Simulation summary

formula & symmetry & system & functional & result \\
\hline
Pd14ZnAs & Amm2 & neutral Zn-on-Pd antisite (site 2 of 7), 32-atom cell & HSE & density of states N(E) averaged over approximately E$_{F}$ ± 0.4 eV 0.638 states/eV per atom \\
Mn$_{2}$Co$_{2}$Ni$_{2}$Au$_{2}$N & Fmmm, #69 & - & OFR2 & density of states N(E) averaged over approximately E$_{F}$ ± 0.4 eV 0.684 states/eV per atom; spin polarization near the Fermi level -24.68 %; maximum atom-resolved spin moment 3.329 μ_B \\
TiSn$_{3}$NbS$_{10}$ & P3m1, #156 & - & HSE06+D3(BJ) & density of states N(E) averaged over approximately E$_{F}$ ± 0.4 eV 0.169 states/eV per atom \\
Ce3CoAlS7 & P63 & neutral F interstitial, 24-atom cell & MGGAC & density of states N(E) averaged over approximately E$_{F}$ ± 0.4 eV 0.425 states/eV per atom; spin polarization near the Fermi level 74.82 %; net magnetic moment of the simulation cell (spin only) 9.794 μ_B; maximum atom-resolved spin moment 2.285 μ_B \\
Be$_{12}$Nb & I4/mmm, #139 & neutral niobium antisite on the beryllium site (12-fold site), cell size N$_{atoms}$ = 52 & r²SCAN & density of states N(E) averaged over approximately E$_{F}$ ± 0.4 eV 0.192 states/eV per atom \\
MgGa$_{12}$ & Im$\bar{3}$, #204 & neutral gallium antisite on the magnesium site, cell size N$_{atoms}$ = 52 & HSE & density of states N(E) averaged over approximately E$_{F}$ ± 0.4 eV 0.356 states/eV per atom \\
1T-NbS$_{2}$ & - & - & r²SCAN+D3(BJ) & density of states N(E) averaged over approximately E$_{F}$ ± 0.4 eV 0.518 states/eV per atom \\
LaAu$_{10}$Ag$_{2}$ & P$\bar{1}$, #2 & neutral interstitial lanthanum, cell size N$_{atoms}$ = 26 & WC & density of states N(E) averaged over approximately E$_{F}$ ± 0.4 eV 0.353 states/eV per atom \\
Ru$_{2}$B$_{3}$ & P6$_{3}$/mmc, #194 & - & HISS & density of states N(E) averaged over approximately E$_{F}$ ± 0.4 eV 0.136 states/eV per atom \\
Ti$_{3}$Pt$_{4}$Si$_{4}$ & C2/m, #12 & - & AM05 & density of states N(E) averaged over approximately E$_{F}$ ± 0.4 eV 0.557 states/eV per atom \\
MnSn$_{2}$SbO$_{8}$ & Cmmm, #65 & neutral oxygen vacancy defect (next to 1 Mn, 1 Sb and 1 Sn), cell size N$_{atoms}$ = 24 & AM05 & density of states N(E) averaged over approximately E$_{F}$ ± 0.4 eV 0.093 states/eV per atom; spin polarization near the Fermi level 92.88 %; net magnetic moment of the simulation cell (spin only) 8 μ_B; maximum atom-resolved spin moment 3.572 μ_B \\
Ir$_{3}$CuZn$_{4}$ & I4/mmm, #139 & - & r²SCAN+SOC & density of states N(E) averaged over approximately E$_{F}$ ± 0.4 eV 0.418 states/eV per atom \\
Ni6BSi2 & P31m & - & DFT-LDA & density of states N(E) averaged over approximately E$_{F}$ ± 0.4 eV 0.483 states/eV per atom \\
L21 MnFe$_{2}$Si & - & titanium atom occupying an iron lattice site, site fraction 1/16 & HISS & density of states N(E) averaged over approximately E$_{F}$ ± 0.4 eV 0.278 states/eV per atom; spin polarization near the Fermi level -31.56 %; net magnetic moment of the simulation cell (spin only) 60.64 μ_B; maximum atom-resolved spin moment 3.746 μ_B \\
Ag2Cu3 & P42/m & neutral Cu vacancy (next to 4 Ag and 8 Cu), 30-atom cell & GGA-PBEsol & density of states N(E) averaged over approximately E$_{F}$ ± 0.4 eV 0.291 states/eV per atom \\
Hf$_{3}$PtCu$_{2}$Zn$_{3}$ & P$\bar{6}$2m, #189 & - & r²SCAN & density of states N(E) averaged over approximately E$_{F}$ ± 0.4 eV 0.649 states/eV per atom \\
LaNiO$_{3}$ & R$\bar{3}$c, #167 & germanium atom occupying a nickel lattice site, site fraction 1/8 & GGA-PBEsol & density of states N(E) averaged over approximately E$_{F}$ ± 0.4 eV 0.338 states/eV per atom \\
TaV$_{3}$Mn$_{2}$Os$_{2}$ & I4mm, #107 & - & r²SCAN & density of states N(E) averaged over approximately E$_{F}$ ± 0.4 eV 0.868 states/eV per atom; enthalpy of mixing ΔH$_{mix}$ from the P4/mmm end members Ta$_{2}$MnOs and V$_{2}$MnOs 31.23 meV atom⁻¹ \\
Ca$_{3}$Mg$_{2}$Au$_{3}$ & P6$_{3}$/mcm, #193 & neutral gold antisite on the magnesium site, cell size N$_{atoms}$ = 32 & GGA-PBEsol & density of states N(E) averaged over approximately E$_{F}$ ± 0.4 eV 0.529 states/eV per atom \\
full-Heusler Co$_{2}$FeAl & - & germanium atom occupying a cobalt lattice site, site fraction 1/16 & r²SCAN+rVV10 & density of states N(E) averaged over approximately E$_{F}$ ± 0.4 eV 0.322 states/eV per atom; spin polarization near the Fermi level 6.65 %; net magnetic moment of the simulation cell (spin only) 41.08 μ_B; maximum atom-resolved spin moment 3.005 μ_B \\
Sr2PdNi3Ge4 & C222 & Ga substituting for Ge (site 1 of 3), 1 in 12 & r²SCAN & density of states N(E) averaged over approximately E$_{F}$ ± 0.4 eV 0.575 states/eV per atom \\
Ni$_{7}$SiAl$_{8}$ & Cmmm, #65 & middle impurity pair & HSE03 & density of states N(E) averaged over approximately E$_{F}$ ± 0.4 eV 0.245 states/eV per atom \\
Ta3Mo5 & P4/mmm & neutral Ta vacancy (site 2 of 2), 32-atom cell & GGA-PBEsol & density of states N(E) averaged over approximately E$_{F}$ ± 0.4 eV 0.713 states/eV per atom \\
La$_{2}$Sc & R32, #155 & strontium atom occupying a lanthanum lattice site (next to 6 La and 6 Sc), site fraction 1/16 & r²SCAN+SOC & density of states N(E) averaged over approximately E$_{F}$ ± 0.4 eV 1.510 states/eV per atom \\